Computed values

gas-phase negative ion formation via e⁻ + CFClBrI → CClBrI⁻ + F by CCSD(T)//ωB97X-D3(BJ) (remark: not checked against measurements) => thermochemical threshold energy at 0 K 2.03 eV
electron-impact cracking of TiCl<sub>3</sub>(OH) gas to TiCl<sub>2</sub>(OH)⁺ + Cl + 2e⁻ by r²SCAN-D4//ωB97X-D3(BJ) (remark: not checked against measurements) => thermochemical threshold energy at 0 K 12.44 eV
gas-phase dissociative electron attachment e⁻ + EtSH → CH2SH⁻ + CH3, parent molecule: ethanethiol by CCSD(T)//ωB97X-D3(BJ) (remark: not checked against measurements) => thermochemical threshold energy at 0 K 2.97 eV
gas-phase dissociative ionization e⁻ + GeH3(SMe) → GeH3⁺ + SMe + 2 e⁻ by CCSD(T)//ωB97X-D3(BJ) (remark: not checked against measurements) => thermochemical threshold energy at 0 K 11.13 eV
gas-phase electron-impact dissociative ionization IrOCl<sub>4</sub> + e⁻ → Cl⁺ + IrOCl<sub>3</sub> + 2e⁻ by B2GP-PLYP-D3(BJ)//ωB97X-D3(BJ) (remark: not checked against measurements) => thermochemical threshold energy at 0 K 14.17 eV
gas-phase ion-pair formation e⁻ + Rh(acac)(CO) → Rh(acac)⁻ + CO⁺ + e⁻, acac: acetylacetonato by PBE0-D3(BJ)//ωB97X-D3(BJ) (remark: not checked against measurements; a ground state's spin is unsure) => thermochemical threshold energy at 0 K 15.74 eV
electron-induced heterolytic cleavage BeCl<sub>2</sub> → BeCl⁺ + Cl⁻ in the gas phase by CCSD(T)//ωB97X-D3(BJ) (remark: not checked against measurements) => thermochemical threshold energy at 0 K 10.72 eV
the gas-phase dissociative electron attachment e⁻ + FeS2 → FeS⁻ + S by B2GP-PLYP-D3(BJ)//ωB97X-D3(BJ) (remark: not checked against measurements; a ground state's spin is unsure) => thermochemical threshold energy at 0 K 0.96 eV
gas-phase electron-impact dissociative ionization e + NbO<sub>2</sub>(OH) → NbO<sub>2</sub>⁺ + OH + 2e by CCSD(T)//ωB97X-D3(BJ) (remark: not checked against measurements; some of this molecule's thresholds have a large triples correction) => thermochemical threshold energy at 0 K 12.70 eV
the gas-phase dissociative electron attachment e⁻ + ReCl → Re + Cl⁻ by CCSD(T)//ωB97X-D3(BJ) (remark: not checked against measurements; includes a large, rough spin-orbit shift; a ground state's spin is unsure) => thermochemical threshold energy at 0 K -0.35 eV
gas-phase dissociative electron attachment e⁻ + TiCp(NH2) → TiCp + NH2⁻ by B2GP-PLYP-D3(BJ)//ωB97X-D3(BJ) (remark: not checked against measurements; a ground state's spin is unsure) => thermochemical threshold energy at 0 K 3.60 eV
the gas-phase ion-pair formation e⁻ + Mo(CF3)Cl5 → MoCl5⁻ + CF3⁺ + e⁻ by r²SCAN-D4//ωB97X-D3(BJ) (remark: not checked against measurements) => thermochemical threshold energy at 0 K 5.75 eV
gas-phase dissociative electron attachment e⁻ + Si(NH2)(OMe)3 → Si(OMe)3 + NH2⁻ by B2GP-PLYP-D3(BJ)//ωB97X-D3(BJ) (remark: not checked against measurements) => thermochemical threshold energy at 0 K 4.23 eV
gas-phase dissociative electron attachment e⁻ + Ta(NEt)Cl3 → TaCl3 + NEt⁻ by ωB97M-V//ωB97X-D3(BJ) (remark: not checked against measurements; a ground state's spin is unsure; spin-contaminated) => thermochemical threshold energy at 0 K 5.72 eV
gas-phase dissociative electron attachment e⁻ + TaCl2(NMe2) → TaCl(NMe2) + Cl⁻ by ωB97M-V//ωB97X-D3(BJ) (remark: not checked against measurements; a ground state's spin is unsure; spin-contaminated) => thermochemical threshold energy at 0 K 1.25 eV
gas-phase dissociative electron attachment e⁻ + In(allyl)2 → In(allyl) + allyl⁻ by ωB97M-V//ωB97X-D3(BJ) (remark: not checked against measurements; a structure keeps a stray imaginary mode) => thermochemical threshold energy at 0 K -0.18 eV
the gas-phase dissociative ionization e⁻ + PMe2(SMe) → PMe2 + SMe⁺ + 2 e⁻ by ωB97M-V//ωB97X-D3(BJ) (remark: not checked against measurements) => thermochemical threshold energy at 0 K 12.07 eV
gas-phase dissociative ionization e⁻ + EtCOMe → CH3CO⁺ + C2H5 + 2 e⁻, parent molecule: 2-butanone by ωB97M-V//ωB97X-D3(BJ) => thermochemical threshold energy at 0 K 10.44 eV
gas-phase dissociative ionization e⁻ + i-C3F7 → C3F6⁺ + F + 2 e⁻, parent molecule: heptafluoroisopropyl radical by ωB97M-V//ωB97X-D3(BJ) (remark: not checked against measurements) => thermochemical threshold energy at 0 K 13.13 eV
gas-phase dissociative ionization e⁻ + AsCl2(NHMe) → AsCl(NHMe) + Cl⁺ + 2 e⁻ by ωB97M-V//ωB97X-D3(BJ) (remark: not checked against measurements) => thermochemical threshold energy at 0 K 16.32 eV
the gas-phase dissociative ionization e⁻ + Ni(CO)3(CNMe) → Ni(CO)2(CNMe) + CO⁺ + 2 e⁻, CNMe: methyl isocyanide by PBE0-D3(BJ)//ωB97X-D3(BJ) (remark: not checked against measurements) => thermochemical threshold energy at 0 K 15.09 eV
GeH(CF<sub>3</sub>) + H⁻ channel of DEA to gaseous GeH<sub>2</sub>(CF<sub>3</sub>) by CCSD(T)//ωB97X-D3(BJ) (remark: not checked against measurements) => thermochemical threshold energy at 0 K 1.59 eV
electron-induced heterolytic cleavage ScOF → ScF⁺ + O⁻ in the gas phase by CCSD(T)//ωB97X-D3(BJ) (remark: not checked against measurements) => thermochemical threshold energy at 0 K 12.04 eV
gas-phase ion-pair formation e⁻ + TaCl3(OEt) → TaCl3⁻ + OEt⁺ (rearranged) + e⁻ by PBE0-D3(BJ)//ωB97X-D3(BJ) (remark: not checked against measurements; a ground state's spin is unsure) => thermochemical threshold energy at 0 K 9.43 eV